DFT results

At the scalar-relativistic Hartree-Fock level, the C–O pair (neutral atoms, isolated) (ΔE = E_pair − ΣE_atom, lowest electronic state identified) (remark: not checked against measurements) shows an interaction energy (0.25 Å apart) of 746.2 eV, an interaction energy (0.3 Å apart) of 509.2 eV, an interaction energy (0.35 Å apart) of 367.9 eV, an interaction energy (0.4 Å apart) of 271.8 eV, an interaction energy (0.45 Å apart) of 198.0 eV and an interaction energy (0.5 Å apart) of 140.2 eV.
At the scalar-relativistic ωB97M-V level, the Ge–Ta pair (neutral atoms, isolated) (ΔE = E_pair − ΣE_atom, lowest electronic state identified) (remark: not checked against measurements) shows an interaction energy (0.35 Å apart) of 8111.8 eV, an interaction energy (0.4 Å apart) of 5484.7 eV, an interaction energy (0.45 Å apart) of 3845.2 eV, an interaction energy (0.5 Å apart) of 2764.9 eV, an interaction energy (0.6 Å apart) of 1468.8 eV and an interaction energy (0.7 Å apart) of 803.4 eV.